* hexagonal GaN, defect pair of a Mn-for-Ga substitution and a F-for-N substitution, charge +2, spin 2, about Cs symmetry, nucleus: Ga with 4 N at 1.93 to 1.98 Å, 3.13 Å from the atom with the most spin, mean of 2 alike: PBEsol on HSE06 geometries (remark: the isotropic part lacks core polarization) Fermi contact term for ⁶⁹Ga 10.3 MHz, dipolar hyperfine coupling T(⁶⁹Ga) (A∥ = A_iso + 2T) 0.72 MHz